DFT results

[r²SCAN] AlPd5Si (space group P4/mmm): ωp = 5.2 eV, RMS Fermi speed = 0.78 ×10⁶ m/s, logarithmic average phonon frequency ω_log = 11 meV, α²F(ω)/ω-weighted RMS phonon energy = 18 meV, electron-phonon coupling constant λ times mean square phonon energy = 87 meV², phonon energy at which the cumulative electron-phonon coupling λ(ω) reaches half its total = 10 meV
[r²SCAN] H6Na4Os (space group R-3c) (remark: without LO-TO splitting): top zone-centre optical mode = 1817 cm^-1